| formula | case | method | ionisation energy [eV] |
|---|---|---|---|
| rock-salt LiCl | (110) facet, 14.6 Å thick | RPBE | 6.77 |